Computed values

- Na2LiVBr6 [R3, rhombohedral]: r2SCAN+U+rVV10 shifted to the HSE06 gap calculated E_onset − E_g 0.00 eV, threshold energy for direct absorption of 10 per micrometer 4.30 eV, direct-transition absorption coefficient α(589 nm) 0.00 per μm, ideal solar conversion efficiency of a 0.5 micron thick PV cell without phonon-assisted absorption 10.1 %